First-principles data

formula & symmetry & lab value & functional & ordinary refractive index & refractive index for light polarized along the c axis \\
\hline
Zn$_{2}$In$_{2}$O$_{5}$ & R3m & Zn2In2O5 (phase not stated): refractive index 2.4 (film, approximate value) & r2SCAN & 2.117 & 2.088 \\